Relaxed structures from a DFT study of the reaction GeCl4(g) + H* → GeCl3* + HCl(g) (exchange with a surface group; the two bonds swap partners) at a surface Ge atom on H-covered Ge(111)

They can include metastable forms and reference structures, such as a clean host or a free molecule. Learned potentials proposed many of the starting structures, and made any amorphous part.

A slab (Cl3Ge73H17), relaxed in r2SCAN+rVV10 with the first 27 atoms held:
93
Lattice="12.0007 0 0 -6.0004 10.3929 0 0 0 27.5" pbc="T T F"
H 0 0 6
H 4 0 6
H 8.001 0 6
H -2 3.464 6
H 2 3.464 6
H 6 3.464 6
H -4 6.929 6
H 0 6.929 6
H 4 6.929 6
Ge 0 0 7.54
Ge 4 0 7.54
Ge 8.001 0 7.54
Ge -2 3.464 7.54
Ge 2 3.464 7.54
Ge 6 3.464 7.54
Ge -4 6.929 7.54
Ge 0 6.929 7.54
Ge 4 6.929 7.54
Ge 0 2.309 8.357
Ge 4 2.309 8.357
Ge 8.001 2.309 8.357
Ge -2 5.774 8.357
Ge 2 5.774 8.357
Ge 6 5.774 8.357
Ge -4 9.238 8.357
Ge 0 9.238 8.357
Ge 4 9.238 8.357
Ge 0 2.309 10.794
Ge 4.005 2.309 10.794
Ge 8.003 2.308 10.792
Ge -1.997 5.77 10.794
Ge 2.003 5.772 10.797
Ge 6.003 5.77 10.794
Ge -3.998 9.237 10.794
Ge 0.005 9.238 10.794
Ge 4 9.238 10.794
Ge 2.004 1.155 11.604
Ge 6.007 1.154 11.613
Ge 10.002 1.154 11.613
Ge 0.005 4.617 11.618
Ge 4.004 4.617 11.618
Ge 8.005 4.614 11.613
Ge -1.993 8.079 11.603
Ge 2.004 8.08 11.618
Ge 6.001 8.08 11.604
Ge 2.006 1.151 14.046
Ge -1.994 8.079 14.045
Ge 6.006 8.08 14.046
Ge 6.01 1.153 14.059
Ge 10.003 1.153 14.059
Ge 0.004 4.614 14.068
Ge 4.009 4.614 14.068
Ge 8.007 4.611 14.059
Ge 2.006 8.082 14.068
Ge -1.994 3.459 14.889
Ge 2.008 3.456 14.881
Ge 6.01 3.459 14.889
Ge -3.993 6.925 14.855
Ge 0.004 6.926 14.88
Ge 4.011 6.926 14.881
Ge -5.992 10.388 14.855
Ge -1.993 10.388 14.855
Ge 2.008 10.39 14.889
Ge 2.01 3.421 17.331
Ge -1.991 3.458 17.333
Ge 6.012 3.458 17.334
Ge -3.992 6.929 17.286
Ge -0.025 6.943 17.33
Ge 4.042 6.941 17.331
Ge -5.987 10.385 17.287
Ge -1.996 10.385 17.286
Ge 2.009 10.388 17.334
Ge 2.009 5.768 18.017
Ge 0 2.283 18.11
Ge 4.022 2.282 18.11
Ge 8.012 2.303 18.118
Ge -2.014 5.769 18.109
Ge 6.035 5.768 18.111
Ge -3.99 9.232 18.08
Ge -0.003 9.252 18.11
Ge 4.024 9.251 18.11
H 0.01 2.228 19.645
H 4.018 2.226 19.645
H -2.055 5.802 19.644
H 6.082 5.801 19.645
H -3.988 9.231 19.62
H -0.052 9.27 19.645
H 4.077 9.27 19.644
H 8.015 2.302 19.658
Ge 2.012 5.766 20.457
Cl 0.291 4.777 21.311
Cl 3.732 4.769 21.306
Cl 2.018 7.753 21.309
